Simulation summary

P-4m2 CdZnTe2(112) [zincblende (110)] on P63/mmc LiO(10-12) was studied in r2SCAN+rVV10, where its ideal work of separation (W_sep) equals 0.76 J/m^2, its minimum atom–atom distance between film and substrate equals 2.27 Å and its interface dipole Δ equals 0.62 eV.
Within r2SCAN+rVV10 with HSE06 band edges, a D03 LaMg3(111)/fluorite-type RaF2(111) Schottky contact (remark: this method failed a lab check: a barrier's change between two metals on one substrate) is found to have an E_c − E_F at the interface of 1.48 eV and an E_F − E_v at the interface of 6.32 eV.